Computed values

Compound, Symmetry, System, Theory, Remark, Surface energy [J/m²], experimental value
FeSb2, Pnnm, "(010) surface, 9.6 Å film", PET-OMat-S (machine-learned potential), -, 0.87, -
(11-20) Ni2SbAs surface, #187, 7.5 Å film, DFT-PBEsol, -, 1.11, -
(010) IrAgTe4 surface, #14, 6.6 Å film, PET-MAD-S 1.6 (machine-learned potential), -, 0.28, -
(001) C49 titanium disilicide surface, #63, 7.1 Å film, DFT (LDA), doubtful: it includes the strain energy of another functional's geometry, 1.97, -
(010) Ca2AgGa surface, #38, 4.1 Å film, DFT-PBEsol, -, 0.73, -
(001) LuNi4As2 surface, #136, 3.7 Å film, SevenNet-0 (machine-learned potential), -, 1.64, -
(001) CuTaS3 surface, #62, 11.7 Å film, AM05, doubtful: it includes the strain energy of another functional's geometry, 0.14, -
(10-10) L11 NiCu surface, #166, 5.7 Å film, DFT-PBEsol, -, 2.30, -
ceria (CeO2), #141, "(100) surface, 8.5 Å film", MACE-MPA-0 (machine-learned potential), -, 0.60, "CeO2 (Fm-3m): mean surface energy = 1.16 J/m² (surface enthalpy, anhydrous surface, averaged over facets, calorimetry on nanoparticles)"
(100) ZrTiSi2 surface, #31, 7.5 Å film, AM05, doubtful: it includes the strain energy of another functional's geometry, 2.12, -
(110) LiAsSe2 surface, #12, 10.9 Å film, PET-MAD-S 1.6 (machine-learned potential), -, 0.13, -
(010) Mg2HgZnO4 surface, #38, 8.0 Å film, DFT (r2SCAN), "doubtful: the cells may differ in a second way, such as a distortion that only some of them made, so their differences needn't come from the stated change", 1.65, -
Co2GeSi, P21, "(001) surface, 13.7 Å film", SevenNet-l3i5 (machine-learned potential), -, 1.59, -
Nb4CoSi, P4/mcc, "(101) surface, 3.9 Å film", DFT-PBEsol, -, 2.61, -
(010) Cd4S2SeTe surface, #8, 4.3 Å film, PET-OMat-S+D3(BJ) (machine-learned potential), -, 0.37, -
(001) MnP-type nickel monosilicide surface, -, 5.6 Å film, DFT (r2SCAN), doubtful: it includes the strain energy of another functional's geometry, 1.98, -
(110) CoCuAl surface, #216, 3.9 Å film, PET-OMat-S (machine-learned potential), -, 1.24, -
BaTeO3, P21/m, "(001) surface, 6.8 Å film", DFT (LDA), doubtful: it includes the strain energy of another functional's geometry, 0.28, -
(010) TiTaAl4 surface, #38, 7.8 Å film, revPBE, doubtful: it includes the strain energy of another functional's geometry, 1.64, -
(001) CuAl4 surface, #87, 7.9 Å film, DFT-PBE, doubtful: it includes the strain energy of another functional's geometry, 0.89, -
SrAlGeH, P3m1, "(11-20) surface, 6.4 Å film", DFT-PBEsol, -, 1.03, -
(010) Ga3AlN2P2 surface, #8, 5.3 Å film, r²SCAN+D3(BJ), doubtful: it includes the strain energy of another functional's geometry, 1.25, -
(100) GaAlWO6 surface, #113, 9.2 Å film, DFT-PBE, -, 0.96, -
(11-20) MnFeNi surface, #156, 6.1 Å film, DFT (r2SCAN), doubtful: it includes the strain energy of another functional's geometry, 3.11, -